DFT results

crystal & symmetry & case & functional & remark & result \\
\hline
YAlO3 & Pnma & - & a fit to the RPA's screening (on r²SCAN's bands) & - & range-separation parameter 1.49 Å⁻¹ \\
VTi3N5 & #8 & - & r2SCAN meta-GGA & - & atomic volume 10 Å^3/atom \\
CaSi2P2O2 & Fdd2 & - & diffusion Monte Carlo on cohesion (with LDA's fixed nodes) & - & DMC atomization energy per atom 5.07 eV atom⁻¹ \\
NiTi5Sb2 & #140 & - & GGA-PBEsol & - & bulk modulus B0 133 GPa \\
Zn2S3 & Pna21 & - & r²SCAN+rVV10 & - & atomic volume 20 Å^3/atom \\
Al2CoMn5Ta4 & #38 & (013) surface plane & r2SCAN meta-GGA & - & surface energy 2.5 J/m^2 \\
NbPdO4 & #14 & - & r2SCAN meta-GGA & - & atomic volume 12 Å^3/atom \\
NiCr3Zr2 & #63 & - & r2SCAN meta-GGA & - & bulk modulus B0 107 GPa \\
YbSiBr6 & #2 & - & r²SCAN+rVV10 & - & theoretical density 3.97 g/cm³; energy above the lowest-energy combination of other phases 11 meV atom⁻¹; E_coh 3.39 eV atom⁻¹; DOS at EF 0.62 per eV per atom \\
CuSiO & #5 & - & r2SCAN meta-GGA & - & theoretical density 4.66 g/cm³; energy above the lowest-energy combination of other phases 89 meV atom⁻¹; E_coh 5.26 eV atom⁻¹ \\
GaPt3Ru3 & #2 & - & r2SCAN meta-GGA & - & energy above the lowest-energy combination of other phases 44 meV atom⁻¹; E_coh 5.77 eV atom⁻¹; DOS at EF 0.70 per eV per atom \\
SnTlPm2Li3 & #160 & - & r2SCAN meta-GGA & 4f moments left out & magnetic moment 0.0 Bohr magnetons per atom \\